First-principles data

Within r2SCAN, a (101)-oriented Al<sub>4</sub>Si surface (space group I4/m, no. 87) (13.5 Å thick layer) is found to have a surface energy of 1.02 J/m².
BaFeNiP<sub>2</sub>O<sub>8</sub> (space group R3, no. 146) was studied in r2SCAN, where its formation energy equals -2.39 eV per atom.
Within r²SCAN50, NaLa<sub>2</sub>TlTe<sub>4</sub> (space group P2/m, no. 10) is found to have a calculated widest gap near the Fermi level of 3.518 eV and a calculated gap between filled and empty levels of 3.518 eV.
a (001)-oriented Ir<sub>2</sub>O<sub>2</sub>F<sub>3</sub> surface (space group C2/c, no. 15) (13.6 Å thick layer) was studied in PBEsol, where its surface energy equals 1.44 J/m².
a (110)-oriented Pt<sub>3</sub>Cu<sub>2</sub> surface (space group P4/m, no. 83) (17.2 Å thick layer) was studied in BEEF-vdW, where its density of states within about 0.2 eV of the Fermi level equals 0.936 states/eV per atom.
Within r2SCAN, an As substitutional on O (As<sub>O</sub>) in anatase (TiO<sub>2</sub>) (substituted fraction x = 1/20) is found to have a substitution energy of 7.69 eV.
An As substitutional on Sb (As<sub>Sb</sub>) in Y<sub>4</sub>SiSb<sub>2</sub> (space group I-42d, no. 122) (substituted fraction x = 1/8) was studied in HSEsol, where its density of states within about 0.4 eV of the Fermi level equals 0.687 states/eV per atom.
The (001) surface of TaMo3 (space group P4/nmm) (12.7 Å film) was studied in HSE06, where its calculated band gap equals 0.00 eV.
a (010)-oriented AcLaS<sub>4</sub> surface (space group Cm, no. 8) (12.9 Å thick layer) was studied in HSE06, where its ionization energy equals 5.09 eV.
A Ti substitutional on Pd (Ti<sub>Pd</sub>) in orthorhombic PdSi (substituted fraction x = 1/16) was studied in PBEsol, where its density of states within about 0.4 eV of the Fermi level equals 0.337 states/eV per atom.
LuScV3O8 (space group Cm) was studied in vdW-DF, where its density of states within about 0.4 eV of the Fermi level equals 0.477 states/eV per atom, its spin polarisation near the Fermi level equals 95.48 % and its largest spin moment on one atom equals 1.619 μB.
Within r2SCAN, a (010)-oriented Ba<sub>2</sub>In surface (space group Pnma, no. 62) (8.8 Å thick layer) is found to have a mean distance to the nearest neighbour of 3.506 Å, a distance between the film's outermost nuclei of 6.385 Å and a shortest distance between two atoms of 3.426 Å.
Within HLE17, a neutral Ga-on-vanadium antisite (Ga<sub>V</sub>) (site 2 of 2) in V<sub>3</sub>GaN (space group Cmcm, no. 63) (calculated in a cell of 30 atoms) is found to have a density of states within about 0.4 eV of the Fermi level of 0.794 states/eV per atom.
Mg<sub>8</sub>Au<sub>3</sub>Sn<sub>2</sub> (space group Cmmm, no. 65) was studied in PBEsol, where its lowest optical phonon at the zone centre (negative if imaginary) equals 44.02 cm⁻¹.
Within MACE-MPA-0 (machine-learned potential), a neutral vacancy on the S sublattice (V<sub>S</sub>) (site 1 of 4) in a sheet of Hf<sub>3</sub>PtS<sub>8</sub> (36-atom supercell, elemental reference states) is found to have a formation energy of 1.25 eV.
Within PBEsol, the (100) surface of Cs2HgClBr3 (space group Immm) (10.9 Å film) is found to have a calculated smallest direct gap of 2.011 eV.
Within r2SCAN, a neutral C-on-N antisite in Y6C2N (space group C2/m) (36-atom cell) is found to have a density of states within about 0.4 eV of the Fermi level of 0.691 states/eV per atom.
A freestanding sheet of monoclinic ReMo2S5Te (space group Cm) (1L nanosheet) was studied in r²SCAN+D3(BJ)-ATM+SOC, where its density of states within about 0.2 eV of the Fermi level equals 0.426 states/eV per atom.
Within r2SCAN, a Co substitutional on Zr (Co<sub>Zr</sub>) in Zr<sub>2</sub>Si (space group I4/mcm, no. 140) (substituted fraction x = 1/16) is found to have a lattice constant a of 6.556 Å, a lattice constant c of 5.295 Å, a mean distance from the doped site to its 15 nearest neighbours of 3.164 Å and a change in volume per atom of -2.210 %.
Within rVV10, a Se substitutional on O (Se<sub>O</sub>) in AsOF (space group P2<sub>1</sub>, no. 4) (doped with 25% selenium) is found to have a mean distance from the doped site to its 2 nearest neighbours of 2.475 Å and a change in volume per atom of 11.73 %.
Within r2SCAN, the (100) surface of Ru4Ni3 (space group C2/m) (8.5 Å film) is found to have a mean distance to the nearest neighbour of 2.467 Å, a distance between the film's outermost nuclei of 7.652 Å and a shortest distance between two atoms of 2.397 Å.
Within r²SCAN+D4, LaAlB<sub>2</sub>O<sub>6</sub> (space group R-3, no. 148) is found to have a static dielectric constant of 14.9.
Within HISS, a (001)-oriented MoRu<sub>6</sub>Al<sub>5</sub> surface (space group Immm, no. 71) (12.7 Å thick layer) is found to have a work function of 4.79 eV.
Nb4CoNi5Al2 (space group Amm2) was studied in MACE-MPA-0 (machine-learned potential), where its volume equals 13.5 Å³ per atom.